Q: What does HSE06 give for Zn2GeTe4 [I-42m, #121]?
A: The computed band gap is 1.3 eV.

Q: What does PBEsol give for CsRbOsO4 [I-4, #82]?
A: The computed band gap is 1.4 eV.